Simulation summary

formula  system  method  remark  H binding energy relative to interstitial H 5.0 Å into a-SiO₂, positive if bound, EF at the VBM of a-InGaZnO₄ [eV]  EB, positive when bound, relative to interstitial H 5.0 Å deep in amorphous SiO₂, EF at the centre of the amorphous InGaZnO₄ gap [eV]
model 2 of the a-SiO₂/a-InGaZnO₄ interface with a nearby O vacancy and added H  d_int = 1.8 Å (in a-SiO₂, from interface #2)  r2SCAN meta-GGA  one site in one model; the passivant doesn't stay bonded at the defect; its depth differs with its charge; not checked against measurements  0.16  0.16